r2SCAN+rVV10 gives SiMe3(NMe2) adsorbed on a free monolayer of MoS2, with one top S in 16 missing (coverage 0.72 per nm², intact) (remark: not checked against measurements) an adsorption energy, negative when adsorption is favourable of -0.61 eV.

RPBE ΔSCF on r2SCAN+rVV10 geometries gives a Cl atom (bonded to Ti; one of 2 alike) of intact adsorbed TiCl4 on Ir(111)-(2×2) with 0.25 ML of O in fcc sites (coverage 0.98 per nm²) (remark: its lab check passed, but had no case like this) an E_B(Cl 2p3/2) (E_F = 0, calibrated to one experimental line) of 197.65 eV.

ωB97M-V//ωB97X-D3(BJ) gives gaseous Rh(C2H4)(CO) (name: carbonyl(ethylene)rhodium) (remark: not checked against measurements; unsure, as CCSD(T) disagrees) an E(neutral) − E(anion) with both at the neutral equilibrium geometry of 1.17 eV and an adiabatic electron affinity of 1.37 eV.

rev-vdW-DF2 gives the band of the N-H stretch of weakly hydrogen-bonded NH bonded to two Si (one mode per cell) at the reacting site before the step N-H* + SiMe2(NMe2)2 → N-SiMe(NMe2)2* + CH4 on β-Si3N4(0001) with 6.0 NH2/nm² and 6.0 NH/nm² (1.5 nm² cell) (remark: not checked against measurements) an integrated IR absorption intensity per cell, polarised along the surface normal of 12 km/mol.

RPBE on r2SCAN+rVV10 geometries gives a shorted capacitor of tetragonal (P4mm) KNbO3 (001) between Co-ended CoAl(001) electrodes (17 cation planes thick, ending in KO, CsCl-type CoAl strained to fit the film, abrupt single-domain model) (remark: the same calculation in HSE06 missed its lab check; sensitive to spin; carriers spilled into the film in r2SCAN+rVV10, so barriers and fields reflect a pinned band edge, not the interface) an electron barrier height for polarization directed away from the interface of 0.54 eV, an electron barrier height for polarization directed toward the interface of -0.14 eV, an E_F − E_V at the interface that the polarisation points away from of 1.10 eV and a φ_Bp at the interface where P points from the film into the electrode of 1.78 eV.

ωB97M-V//r2SCAN+rVV10 gives the reaction Zr* + 4 F* + 2 Si(CH3)3(OCH3)(g) → Zr vacancy + ZrF2(OCH3)2(g) + 2 SiF(CH3)3(g) at a top Zr atom (originally bonded to 6 F) on β-phase ZrF4(-111) (1.80 nm² cell) (remark: r2SCAN+rVV10 missed its lab check on which materials etch) an overall reaction energy, normalised to the number of atoms removed of 2.50 eV.

DFT (PBEsol) predicts that Ni_3 cluster on monolayer MoSe2 (lowest form found, unreacted with the surface) (remark: the same calculation in r2SCAN+rVV10 missed its lab check; rests on an intact structure that is metastable against reacting with the surface) has an energy per atom to break the cluster up completely into isolated adatoms on the surface of 0.05 eV, an energy to remove one atom from the cluster as an isolated adatom of 0.21 eV, an E_form per atom (vs. bulk metal) of 1.82 eV and an E_b = (E_slab + n E_atom − E_cluster/slab)/n of 3.64 eV.

DFT (PBEsol) gives a random distribution of nickel vacancies in trinickel silicide (Ni3Si) (space group Pm-3m) (5.8 per 100 lattice sites, or 8% of the Ni sites) an atomic RMSD from ideal lattice sites of 0.07 angstrom and a largest principal strain against the perfect crystal at equal volume (in any cell, uncertain by up to 2 points) of 0.6 %.

DD-PBE0 on HSE06 geometries predicts that a B–Cr defect pair (B_Si–Cr_i) in silicon (Si) (charge 0, spin 5/2, about C3v symmetry, nucleus: Si with 1 B at 2.07 Å and 3 Si at 2.39 Å, 4.31 Å from the atom with the most spin) has a N↑ − N↓ in the atom's Voronoi cell of 0.013 electrons.

optB88-vdW//rev-vdW-DF2 gives the dissociation of adsorbed CH2CH into adsorbed C2H2 and H on Mo/Si-terminated tetragonal MoSi2(110) (remark: the same calculation in rev-vdW-DF2 missed its lab check) a transition-state energy relative to the adsorbed reactant of 0.37 eV.

harmonic transition-state theory on r2SCAN+rVV10//rev-vdW-DF2 gives the reaction TaBr* → Ta* + Br* on N-terminated ε-TaN(10-11) (remark: the same calculation in rev-vdW-DF2 missed its lab check on barriers) a log10 of the forward rate constant in s⁻¹ at 200 °C of 6.0, a log10 of the forward rate constant in s⁻¹ at 300 °C of 7.2, a log10 of the forward rate constant in s⁻¹ at 400 °C of 7.9 and a log10 k_b (s⁻¹ per site, unit coverages) at 300 °C of 11.2.

LAK + defect scattering theory gives off-center Cl on Nb's site in NbSi2 (space group P6222) (remark: not checked against measurements) a direction-averaged residual resistivity per atomic percent in the dilute limit of 71.2 μΩ cm per at.%.